Calculated properties

Cd5MgSeTe5 (Cm) was studied in PBE0@PBE, where its computed band gap Eg equals 2.2 eV.